Simulation summary

| Formula | Space group | Method | Remark | Magnetization M [μ_B/atom] |
|---|---|---|---|---|
| MoLaO<sub>3</sub> | Pnma, orthorhombic | HSE06 | - | 0.00 |
| Co3Si5 | R-3m | r2SCAN | - | 0.00 |
| GaFe<sub>3</sub>Ti<sub>2</sub> | P6<sub>3</sub>/mmc, hexagonal | r2SCAN | - | 0.62 |
| PmNaO<sub>2</sub> | R-3m, rhombohedral | r2SCAN | 4f moments left out | 0.00 |
| Pb2TiO6 | P63/mmc | r2SCAN+rVV10 | - | 0.00 |
| Sn<sub>3</sub>SbAs | P2<sub>1</sub>/m, monoclinic | r2SCAN+rVV10 | - | 0.00 |
| MgCu<sub>2</sub>SiTe<sub>4</sub> | Pnma, orthorhombic | r2SCAN+rVV10 | - | 0.00 |
| chromic anhydride (CrO<sub>3</sub>) | Ama2, orthorhombic | r2SCAN | - | 0.00 |
| NbInO<sub>3</sub> | Fd-3m, cubic | r2SCAN | - | 0.00 |
| barium dimolybdate (BaMo<sub>2</sub>O<sub>7</sub>) | P-1, triclinic | r2SCAN | - | 0.00 |
| RhTi<sub>2</sub>Zr | Cmcm, orthorhombic | PBEsol | - | 0.00 |
| AlSi<sub>3</sub>N<sub>5</sub> | P2<sub>1</sub>, monoclinic | r2SCAN | - | 0.00 |
| Al2TaO5 | P3 | r2SCAN | - | 0.00 |
| zirconium(IV) fluoride (ZrF<sub>4</sub>) | Cmcm, orthorhombic | r2SCAN+rVV10 | - | 0.00 |
| Hg3IrO6 | C2/c | r2SCAN | - | 0.00 |
| Sb<sub>2</sub>TeS<sub>2</sub>O<sub>14</sub> | C2/m, monoclinic | r2SCAN+rVV10 | - | 0.00 |
| tetragonal thallium indium selenide | - | r2SCAN+rVV10 | - | 0.00 |
| CdCaSe<sub>2</sub> | R-3m, rhombohedral | r2SCAN | - | 0.00 |
| TcTaK<sub>2</sub>O<sub>5</sub>F | Cmmm, orthorhombic | r2SCAN | - | 0.00 |
| Fe<sub>5</sub>NiB<sub>16</sub>N<sub>16</sub>S<sub>6</sub> | C2, monoclinic | r2SCAN | - | 0.00 |
| Sc<sub>2</sub>CaSrO<sub>5</sub> | P4/mmm, tetragonal | r2SCAN | - | 0.00 |
| Sc<sub>6</sub>FeCu<sub>5</sub>O<sub>13</sub> | P-6m2, hexagonal | r2SCAN+U | the magnetic order is undecided | 0.07 |
| ScCoCu<sub>2</sub>O<sub>5</sub> | Pc, monoclinic | r2SCAN+U | - | 0.00 |
| Sc<sub>2</sub>CoCuO<sub>5</sub> | P3m1, trigonal | r2SCAN+U | the magnetic order is undecided | 0.00 |
| In<sub>4</sub>Pb<sub>3</sub>O<sub>12</sub> | R3, rhombohedral | r2SCAN | - | 0.00 |
| K<sub>5</sub>SiN<sub>3</sub> | P-1, triclinic | r2SCAN | the magnetic order is undecided | 0.00 |
| Pt<sub>6</sub>HfSc | R-3m, rhombohedral | MS2 | - | 0.00 |
| Pd<sub>2</sub>TaSe<sub>4</sub> | Pbam, orthorhombic | r2SCAN+rVV10 | - | 0.00 |
| Sn<sub>3</sub>O<sub>2</sub> | P2/m, monoclinic | r2SCAN+rVV10 | - | 0.00 |
| Ni<sub>6</sub>NdCa | R3m, rhombohedral | r2SCAN | 4f moments left out; the magnetic order is undecided | 0.18 |
| GaInZn<sub>3</sub>N<sub>4</sub> | Cmc2<sub>1</sub>, orthorhombic | r2SCAN | - | 0.00 |
| AuMnTiP | Pmm2, orthorhombic | r2SCAN+rVV10 | - | 0.00 |